At the PET-MAD-S 1.6 (machine-learned potential) level, HfPt2Zn (P4/mmm) (remark: without LO-TO splitting) shows a maximum zone-center phonon frequency (no LO-TO splitting) of 185 cm⁻¹.

At the PET-OMat-S+D3(BJ) (machine-learned potential) level, MgSnO2 (I4mm) (remark: without LO-TO splitting) shows a maximum zone-center phonon frequency (no LO-TO splitting) of 566 cm⁻¹.

According to PET-OMat-S (machine-learned potential), TaWMo2N4 (Amm2) (remark: without LO-TO splitting) has a maximum zone-center phonon frequency (no LO-TO splitting) of 625 cm⁻¹.

According to DFT-PBEsol, Pb2CaMoO6 (C2/m) (remark: without LO-TO splitting) has a maximum zone-center phonon frequency (no LO-TO splitting) of 756 cm⁻¹.

According to DFT (LDA), L10 VIr (P4/mmm) (remark: without LO-TO splitting) has a maximum zone-center phonon frequency (no LO-TO splitting) of 249 cm⁻¹.

According to DFT-PBEsol, Co2PdSi2 (P4/mbm) (remark: without LO-TO splitting) has a maximum zone-center phonon frequency (no LO-TO splitting) of 427 cm⁻¹.

At the DFT (r2SCAN) level, ordered ZnS0.25Se0.75 (Cm) (ε_biax = -1.5% in the (001) plane) (remark: without LO-TO splitting) shows a maximum zone-center phonon frequency (no LO-TO splitting) of 310 cm⁻¹.

At the HSE06+D3(BJ) level, TiTe3 (P2_1/m) (pressure: 2 GPa) (remark: without LO-TO splitting) shows a maximum zone-center phonon frequency (no LO-TO splitting) of 292 cm⁻¹.

At the hybrid DFT (HSE06) level, MoIr (P4/mmm) (remark: without LO-TO splitting) shows a maximum zone-center phonon frequency (no LO-TO splitting) of 166 cm⁻¹.

According to MACE-MPA-0 (machine-learned potential), ordered Ba0.5Sr0.5IrGe3 (Amm2) (remark: without LO-TO splitting) has a maximum zone-center phonon frequency (no LO-TO splitting) of 222 cm⁻¹.

At the DFT (r2SCAN) level, ordered Cd0.25Zn0.75S (R3m) (pressure: 1.5 GPa) (remark: without LO-TO splitting) shows a maximum zone-center phonon frequency (no LO-TO splitting) of 353 cm⁻¹.

At the hybrid DFT (HSE06) level, NbMoGe4 (C2/m) (remark: without LO-TO splitting) shows a maximum zone-center phonon frequency (no LO-TO splitting) of 261 cm⁻¹.

According to MACE-MPA-0 (machine-learned potential), InBiTa2O8 (P-1) (ε_biax = -1.6% in the (001) plane) (remark: without LO-TO splitting) has a maximum zone-center phonon frequency (no LO-TO splitting) of 830 cm⁻¹.

According to DFT-PBEsol, TiTaAl4 (Amm2) (remark: without LO-TO splitting) has a maximum zone-center phonon frequency (no LO-TO splitting) of 369 cm⁻¹.

According to DFT-PBEsol, Sr5EuMg2Ag4 (I4/mmm) (remark: without LO-TO splitting) has a maximum zone-center phonon frequency (no LO-TO splitting) of 168 cm⁻¹.

According to PET-MAD-S 1.6+D3(BJ) (machine-learned potential), ordered Ba0.5Sr0.5SO4 (R-3) (pressure: 10 GPa) (remark: without LO-TO splitting) has a maximum zone-center phonon frequency (no LO-TO splitting) of 1180 cm⁻¹.